Computed values

With GGA-PBEsol, we obtain for the (100) surface of RbSnCl3 in P21/m (22.0 Å film) a calculated band gap of 2.96 eV.
With r²SCAN, we obtain for a (100)-oriented surface of Sr$_2$O$_5$I in C2 (slab thickness = 13.6 Å) a mean distance to the nearest neighbour of 2.036 Å, a distance between the film's outermost nuclei of 12.43 Å and a shortest distance between two atoms of 1.836 Å.
Calculations on a (10$\bar{1}$1)-oriented surface of Mo$_6$V in R$\bar{3}$m (slab thickness = 11.2 Å) with MS-PBEl (remark: doubtful: it includes the strain energy of another functional's geometry) yield a surface energy of 3.31 J/m².
Calculations on Sc2Pt4AlGe in Amm2 with rev-vdW-DF2 yield a density of states within about 0.4 eV of the Fermi level of 0.323 states/eV per atom.
Calculations on a (001)-oriented surface of Pt$_8$Ta in I4/mmm (slab thickness = 3.9 Å) with r²SCAN yield a surface energy of 2.24 J/m².
With HSE, we obtain for Ni$_6$CoGe in Cm (close dopant pair) a largest spin moment on one atom of 2.200 μB.
Calculations on a neutral missing In atom (VIn) in In$_2$CuLiSe$_4$ in I$\bar{4}$2m (32-atom simulation cell, with respect to the elemental phases) with HSE (remark: doubtful: it includes the strain energy of another functional's geometry) yield a formation energy of 4.76 eV.
Calculations on the (100) surface of LaRuCoB2 in I-4m2 (5.6 Å film) with BEEF-vdW yield a density of states within about 0.2 eV of the Fermi level of 0.640 states/eV per atom.
Calculations on a (001)-oriented surface of Tl$_2$MgCl$_4$ in C2/m (slab thickness = 15.1 Å) with r²SCAN yield an electron affinity of 2.55 eV.
With r²SCAN, we obtain for an In-on-Al substitution (InAl) in AlMoW$_2$ in P4$_2$/mmc (1/8 substitution) a density of states within about 0.4 eV of the Fermi level of 0.393 states/eV per atom.
Calculations on the (11-20) surface of MgCu2Se2 in R-3m (7.8 Å film) with HSEsol yield a calculated smallest direct gap of 1.776 eV.
Calculations on a (100)-oriented surface of AlCu$_5$Co in I4mm (slab thickness = 5.2 Å) with GGA-PBEsol (remark: doubtful: the cells may differ in a second way, such as a distortion that only some of them made, so their differences needn't come from the stated change) yield a density of states within about 0.2 eV of the Fermi level of 0.628 states/eV per atom, a spin polarisation near the Fermi level of -27.08 % and a largest spin moment on one atom of 1.569 μB.
With r²SCAN, we obtain for an Ag-on-Pd substitution (AgPd) in Pd$_2$Ca$_6$Ge in P31m (1/6 substitution) a lattice constant a of 7.870 Å, a lattice constant c of 4.680 Å, a mean distance from the doped site to its 9 nearest neighbours of 3.270 Å and a change in volume per atom of 1.198 %.
With r²SCAN, we obtain for a neutral missing Al atom (VAl) (site 1 of 2) in AlGa$_2$P$_3$ in Pm (24-atom supercell) (remark: doubtful: the moment doesn't fit the electron count, so bands are partly filled on this k-mesh) a calculated widest gap near the Fermi level of 1.209 eV and a calculated gap between filled and empty levels of 0.000 eV.
Calculations on a (10$\bar{1}$1)-oriented surface of Ni$_3$Ir$_2$ in R$\bar{3}$m (slab thickness = 4.5 Å) with GGA-PBEsol yield a density of states within about 0.2 eV of the Fermi level of 1.993 states/eV per atom, a spin polarisation near the Fermi level of -30.38 % and a largest spin moment on one atom of 0.676 μB.
With GGA-PBEsol, we obtain for a Cd-on-In substitution (CdIn) (14-fold site) in In$_2$Cu$_2$Pd$_2$TiZr in P$\bar{4}$m2 (1/8 substitution) a substitution energy of 0.53 eV.
Calculations on the (11-20) surface of AlB3P2As2 in P3m1 (6.7 Å film) with HSE yield an electron affinity of 4.04 eV.
With r²SCAN+rVV10, we obtain for a neutral Cu-on-La antisite (CuLa) in Al$_7$Cu$_2$La$_2$Ca in C2/m (36-atom simulation cell, with respect to the elemental phases) a formation energy of 2.35 eV.
With PET-MAD-S 1.6 (machine-learned potential), we obtain for the (11-20) surface of AuCuSn2 in R-3 (11.0 Å film) a surface energy of 0.79 J/m².
Calculations on a Sc-on-Ti substitution (ScTi) in TiZr$_2$Si$_2$ in P4/mbm (1/6 substitution) with HSEsol yield a density of states within about 0.4 eV of the Fermi level of 0.633 states/eV per atom.
With HSE12s, we obtain for a (101)-oriented surface of GaIn$_5$Mg$_4$ in P4/mmm (slab thickness = 12.8 Å) (remark: doubtful: it includes the strain energy of another functional's geometry) a surface energy of 0.65 J/m².
With HSE, we obtain for a P-on-Ge substitution (PGe) (site 2 of 5) in Ge$_7$C in Pmm2 (x_P = 7.14%) a density of states within about 0.4 eV of the Fermi level of 0.117 states/eV per atom.
Calculations on a Fe-on-Co substitution (FeCo) in Al$_2$CoRh$_2$MnTi$_2$ in P$\bar{4}$m2 (1/4 substitution) with GGA-PBEsol (remark: doubtful: the average over energy may be far from the value at the Fermi level itself, and can even change the other way) yield a density of states within about 0.4 eV of the Fermi level of 0.703 states/eV per atom.
With GGA-PBEsol, we obtain for a neutral native O interstitial (O$_{\mathrm{i}}$) in cristobalite-type PNO in I2$_1$2$_1$2$_1$ (48-atom simulation cell, with respect to the elemental phases) a formation energy of 1.11 eV.
Calculations on the neutral O interstitial (O$_{\mathrm{i}}$) in In$_8$P$_3$As$_5$ in R3m (48-atom simulation cell, with respect to the elemental phases) with GGA-PBEsol yield a formation energy of -1.53 eV.
With PET-OMat-S (machine-learned potential), we obtain for ScSrSb in P4/nmm a volume of 30.6 Å³ per atom.
Calculations on a (101)-oriented surface of Rh$_3$ScY$_2$ in P4/mmm (slab thickness = 9.4 Å) with PBEsol+DMFT yield a largest lasting moment of a d shell in the paramagnet of 0.060 μB, a largest instantaneous moment of a d shell of 1.186 μB and a mass enhancement of the quasiparticles of 1.054.
Calculations on P substituting for S (site 6 of 6) in HfTiS3Se in Cm (1 in 18) with MACE-MPA-0+D3(BJ) (machine-learned potential) yield a substitution energy of 2.04 eV.
With HSE03, we obtain for In$_3$Cu$_2$Y$_3$ in P$\bar{6}$2m a calculated band gap of 0.00 eV.
Calculations on SnCsSb in P6$_3$mc with r²SCAN yield a formation energy of -0.44 eV per atom.
With mBEEF, we obtain for a Na-on-Zr substitution (NaZr) (17-fold site) in Zr$_5$CSb$_3$ in P6$_3$/mcm (1/20 substitution) (remark: doubtful: it includes the strain energy of another functional's geometry) a substitution energy of 1.86 eV.
With WC, we obtain for a (110)-oriented surface of NbTi$_2$CN$_2$ in I4mm (slab thickness = 6.4 Å) (remark: doubtful: it includes the strain energy of another functional's geometry) a surface energy of 1.73 J/m².